Task: estimate the SevenNet-0 (machine-learned potential) result for hexagonal Hf₃Co₂Ag₃ [P6̄2m].
Answer: ΔE_f -0.22 eV per atom